crystal	case	theory	remark	E_diss at 0 K [eV]
gas-phase unimolecular decomposition of the VO(NH₂)₃ cation to V(NH₂)₃ + O⁺	-	ωB97M-V//ωB97X-D3(BJ)	not checked against measurements; unsure, as CCSD(T) disagrees	11.17
the gas-phase dissociation Si(GeH3)F3⁺ → Si(GeH3)F2 + F⁺	-	ωB97M-V//ωB97X-D3(BJ)	not checked against measurements	13.81
gas-phase dissociation SiCp⁻ (rearranged) → Si + Cp⁻	-	ωB97M-V//ωB97X-D3(BJ)	not checked against measurements; a ground state's spin is unsure	1.97
gas-phase dissociation EtNH2⁺ → C2H5 + NH2⁺	parent molecule: ethylamine	ωB97M-V//ωB97X-D3(BJ)	not checked against measurements	5.98
gas-phase dissociation SnCl4(NHMe2)⁻ → SnCl3(NHMe2) + Cl⁻	-	ωB97M-V//ωB97X-D3(BJ)	not checked against measurements	1.89
Cl loss from TaCl₄(NSi₂H₆)⁺ to give TaCl₃(NSi₂H₆)⁺ in the gas phase	-	ωB97M-V//ωB97X-D3(BJ)	not checked against measurements	0.95
I loss from SiCl₂I₂⁺ to give SiCl₂I⁺ in the gas phase	-	ωB97M-V//ωB97X-D3(BJ)	not checked against measurements	1.05
the gas-phase dissociation SnH2(PMe3)⁻ (in loosely held pieces) → SnH(PMe3)⁻ + H	-	ωB97M-V//ωB97X-D3(BJ)	not checked against measurements; a ground state's spin is unsure	2.63